Computed values

Within DFT-r2SCAN, AuF in No. 63 is found to have a density of 11.76 g/cm³, a cohesive energy of 2.83 eV/atom and a states at Fermi level of 0.264 per eV per atom.

Within DFT-r2SCAN, LuZn2SbO6 in R3 is found to have a density of 7.46 g/cm³, an energy above competing phases of 33 meV/atom and a cohesive energy of 4.87 eV/atom.

MoHfB4 in No. 191 was studied in DFT-r2SCAN, where its density equals 9.47 g/cm³, its energy above competing phases equals 99 meV/atom and its states at Fermi level equals 0.35 per eV per atom.

BiPO4 in No. 15 was studied in r²SCAN+rVV10, where its density equals 7.22 g/cm³, its energy above competing phases equals 37 meV/atom and its cohesive energy equals 5.03 eV/atom. Experiment gives BiPO4 (P21/m) a density of 6.323 g/cm³.

Within DFT-r2SCAN, Cu3Ca2NaSb3 in No. 59 is found to have a density of 5.39 g/cm³, an energy above competing phases of 35 meV/atom, a cohesive energy of 3.32 eV/atom and a states at Fermi level of 0.22 per eV per atom.

Pb2Na3Cl7 in No. 8 was studied in DFT-PBEsol, where its density equals 4.07 g/cm³.

MgScLa2 in No. 225 was studied in DFT-PBEsol, where its density equals 4.90 g/cm³ and its states at Fermi level equals 1.16 per eV per atom.

Within DFT-r2SCAN, SbAsP in No. 164 is found to have a density of 4.82 g/cm³, an energy above competing phases of 93 meV/atom, a cohesive energy of 2.84 eV/atom and a states at Fermi level of 0.15 per eV per atom.